non-crystalline InGaZnO4 formed by cooling at 3 kelvin per picosecond, O atom (bonded to 1 In, 1 Ga and 1 Zn; 2.95 Å from the defect) at interstitial H (charge -1; as H on metal; nearest metals Zn at 1.6 Å, Zn at 1.8 Å, Ga at 3.0 Å, Zn at 3.4 Å and Zn at 3.4 Å) by LAK on r2SCAN geometries (remark: such values missed their lab check; a learned potential made the glass; usually not the lowest form at this charge; includes a lasting rearrangement of the glass) => ¹⁷O NMR quadrupolar coupling parameter C_Q 5.18 MHz